Computed values

According to r2SCAN meta-GGA, Ca8Mg2Ag (C2/m) has a L* (CIELAB colour) of 86, a redness (a*) of 1, a b* value of 11 and a colour coordinate C* (CIELAB) of 11.

According to r2SCAN meta-GGA, hexagonal Hf6AlSn2 (P-62m, #189) has a L* (CIELAB colour) of 79, a redness (a*) of -1, a b* value of 12 and a colour coordinate C* (CIELAB) of 12.

According to r2SCAN meta-GGA, hexagonal Ti5Si3O (P6_3/mcm, #193) has a L* (CIELAB colour) of 77, a redness (a*) of -1, a b* value of 3 and a colour coordinate C* (CIELAB) of 4.

At the r2SCAN meta-GGA level, Nb7Fe3B8 (P6/mmm) shows a L* (CIELAB colour) of 77, a redness (a*) of 0.00, a b* value of 2 and a colour coordinate C* (CIELAB) of 2.

At the r2SCAN meta-GGA level, La3Ir4Ga2 (C2/m) shows a L* (CIELAB colour) of 77, a redness (a*) of 2, a b* value of 2 and a colour coordinate C* (CIELAB) of 3.

According to r2SCAN meta-GGA, tetragonal Ba4PtAu (P4/mmm, #123) has a L* (CIELAB colour) of 72, a redness (a*) of 12, a b* value of 47 and a colour coordinate C* (CIELAB) of 48.

According to r2SCAN meta-GGA, monoclinic HfPd6Au2 (C2/m, #12) has a L* (CIELAB colour) of 81, a redness (a*) of 0.00, a b* value of 5 and a colour coordinate C* (CIELAB) of 5.

At the r2SCAN meta-GGA level, tetragonal Y2Pt4Ga3Al (P-4m2, #115) shows a L* (CIELAB colour) of 79, a redness (a*) of -1, a b* value of 17 and a colour coordinate C* (CIELAB) of 17.

At the r2SCAN meta-GGA level, hexagonal Zr5AgSb3 (P6_3/mcm, #193) shows a L* (CIELAB colour) of 76, a redness (a*) of 1, a b* value of 8 and a colour coordinate C* (CIELAB) of 8.

According to r2SCAN meta-GGA, SrMg2Ag3 (P6/mmm) has a L* (CIELAB colour) of 93, a redness (a*) of -3, a b* value of 15 and a colour coordinate C* (CIELAB) of 15.

At the r2SCAN meta-GGA level, orthorhombic Ca3Ag2Ge3 (Cmcm, #63) shows a L* (CIELAB colour) of 74, a redness (a*) of 1, a b* value of -5 and a colour coordinate C* (CIELAB) of 5.

According to r2SCAN meta-GGA, orthorhombic ZrCu2Zn10 (Fmmm, #69) has a L* (CIELAB colour) of 78, a redness (a*) of 2, a b* value of 0.00 and a colour coordinate C* (CIELAB) of 2.

At the r2SCAN meta-GGA level, hexagonal LaAu2Ga3 (P6/mmm, #191) shows a L* (CIELAB colour) of 83, a redness (a*) of 3, a b* value of 3 and a colour coordinate C* (CIELAB) of 4.

According to r2SCAN meta-GGA, tetragonal Y5Cu4In (P4/mmm, #123) has a L* (CIELAB colour) of 72, a redness (a*) of 3, a b* value of 1 and a colour coordinate C* (CIELAB) of 3.

At the r2SCAN meta-GGA level, tetragonal Pt6AuGa (P4/mmm, #123) shows a L* (CIELAB colour) of 84, a redness (a*) of -2, a b* value of 5 and a colour coordinate C* (CIELAB) of 5.

At the r2SCAN meta-GGA level, UCoAl (P-62m) shows a L* (CIELAB colour) of 80, a redness (a*) of 1, a b* value of 2 and a colour coordinate C* (CIELAB) of 2.

At the r2SCAN meta-GGA level, hexagonal HoNiP (P6_3/mmc, #194) shows a L* (CIELAB colour) of 71, a redness (a*) of 9, a b* value of 14 and a colour coordinate C* (CIELAB) of 17.

According to r²SCAN+rVV10, rhombohedral SrCaRhZn (R3m, #160) has a L* (CIELAB colour) of 76, a redness (a*) of 1, a b* value of 2 and a colour coordinate C* (CIELAB) of 2.

At the r2SCAN meta-GGA level, trigonal Pd2Au7 (P-31m, #162) shows a L* (CIELAB colour) of 81, a redness (a*) of 2, a b* value of 7 and a colour coordinate C* (CIELAB) of 7.

According to r2SCAN meta-GGA, tetragonal Ni7Sn2GeAs2 (I4/mmm, #139) has a L* (CIELAB colour) of 84, a redness (a*) of -2, a b* value of 7 and a colour coordinate C* (CIELAB) of 8.

According to r2SCAN meta-GGA, UPb (I41/amd) has a L* (CIELAB colour) of 79, a redness (a*) of -1, a b* value of 1 and a colour coordinate C* (CIELAB) of 1.

At the r2SCAN meta-GGA level, Mg3IrIn3 (P63/mmc) shows a L* (CIELAB colour) of 84, a redness (a*) of 2, a b* value of 0.00 and a colour coordinate C* (CIELAB) of 2.

According to r2SCAN meta-GGA, tetragonal FeNiP (P4/nmm, #129) has a L* (CIELAB colour) of 78, a redness (a*) of 3, a b* value of 2 and a colour coordinate C* (CIELAB) of 3.

According to r2SCAN meta-GGA, hexagonal LiNdGe (P-62m, #189) has a L* (CIELAB colour) of 77, a redness (a*) of -3, a b* value of 2 and a colour coordinate C* (CIELAB) of 3.

At the r2SCAN meta-GGA level, orthorhombic PdSn (Pnma, #62) shows a L* (CIELAB colour) of 82, a redness (a*) of 0.00, a b* value of 1 and a colour coordinate C* (CIELAB) of 1.

According to r2SCAN meta-GGA, orthorhombic La2Rh2AuSi3 (Amm2, #38) has a L* (CIELAB colour) of 72, a redness (a*) of 1, a b* value of 2 and a colour coordinate C* (CIELAB) of 2.

At the r2SCAN meta-GGA level, CaMgPd2In4 (Amm2) shows a L* (CIELAB colour) of 81, a redness (a*) of 0.00, a b* value of 1 and a colour coordinate C* (CIELAB) of 1.

According to r2SCAN meta-GGA, tetragonal ErNiB4 (I4/mmm, #139) has a L* (CIELAB colour) of 75, a redness (a*) of 0.00, a b* value of 6 and a colour coordinate C* (CIELAB) of 6.

At the r2SCAN meta-GGA level, Tm2ReB6 (Pbam) shows a L* (CIELAB colour) of 70, a redness (a*) of -1, a b* value of -1 and a colour coordinate C* (CIELAB) of 1.

At the r2SCAN meta-GGA level, hexagonal Pd6GeSi2 (P-62m, #189) shows a L* (CIELAB colour) of 79, a redness (a*) of -3, a b* value of -1 and a colour coordinate C* (CIELAB) of 3.

According to r2SCAN meta-GGA, tetragonal Ca4AgAl (P4/mmm, #123) has a L* (CIELAB colour) of 86, a redness (a*) of -5, a b* value of 20 and a colour coordinate C* (CIELAB) of 21.

According to r2SCAN meta-GGA, hexagonal La2Ni2SbAs (P-6m2, #187) has a L* (CIELAB colour) of 72, a redness (a*) of 1, a b* value of 9 and a colour coordinate C* (CIELAB) of 9.